Simulation summary

amorphous mixed oxide of indium, gallium and zinc in the atomic proportions 1:2:1, O atom (bonded to 2 In and 1 Ga at 1.86 to 2.13 Å) (the lower in coupling of 2 such), defect-free, quenched sample 4; HSE06 on r2SCAN geometries (remark: such values missed their lab check; a learned potential made the glass); quadrupole coupling C_Q of ¹⁷O: 4.69 MHz